First-principles data

formula	case	functional	remark	Hf 4f7/2 CLS relative to the substrate component [eV]	initial-state part of BE(Hf 4f7/2) − BE(substrate Hf 4f7/2) [eV]	relaxation contribution to the Hf 4f7/2 chemical shift with respect to the substrate peak [eV]
hydroxylated (1̄11) surface of monoclinic HfO₂ with 2.3 terminal and 2.3 bridging OH groups per nm²	surface Hf atom (bonded to 6 O, and to O of the adsorbate; 1.8 Å below the adsorbate-free surface's top heavy atom; one of 2 alike) beside reacted tBuCOOH (split into C5H9O2 (on Hf) and H (on O)), coverage 0.76 per nm²	r²SCAN ΔSCF on r²SCAN+rVV10 geometries	its lab check passed, but had no case like this; other products may be lower; less sure for a transition metal in a compound	0.11	0.04	0.07